Computed values

1. hexagonal Pt2Te (No. 194), +3% uniaxial strain along [1-100]: r²SCAN theoretical VBM–CBM gap 0.00 eV
2. triclinic AgI5Zn2 (No. 1), at 4.5 GPa: DSH theoretical VBM–CBM gap 3.76 eV
3. triclinic PS2Se2Tl (No. 1): HSE06 theoretical VBM–CBM gap 2.12 eV
4. hexagonal BCK (No. 194): HSE06 theoretical VBM–CBM gap 1.10 eV
5. RbNaCdS2 (I-4m2): LDA theoretical VBM–CBM gap 1.35 eV
6. hexagonal NbPdRu (No. 194): HISS+SOC theoretical VBM–CBM gap 0.00 eV
7. Lu5In (P4/mmm): HISS theoretical VBM–CBM gap 0.00 eV
8. m-HfO2, +4.5% shear strain between [100] and [010]: PBEsol theoretical VBM–CBM gap 3.96 eV; vs expt.: unstrained HfO2 (monoclinic, P21/c): band gap = 5.7 eV
9. monoclinic Al3AsGaN3 (No. 8), at 4 GPa: HSE06 theoretical VBM–CBM gap 0.00 eV
10. tetragonal Co2NbRu (No. 123): HSE12s theoretical VBM–CBM gap 0.00 eV
11. tetragonal AgPt5Si (No. 123): LDA theoretical VBM–CBM gap 0.00 eV
12. rhombohedral Cu3La (No. 166), on the lattice of SrCu3: GAM theoretical VBM–CBM gap 0.00 eV
13. La4Ga4O4Se3S5 (Pm): HSE06 theoretical VBM–CBM gap 2.88 eV
14. hexagonal BaCdOSe (No. 186), +0.75% biaxial strain in the (0001) plane: HSE06 theoretical VBM–CBM gap 2.60 eV
15. tetragonal Na2O (No. 136): HSE06 theoretical VBM–CBM gap 2.42 eV
16. CrCuTe4 (P2/m): HSE06 theoretical VBM–CBM gap 0.00 eV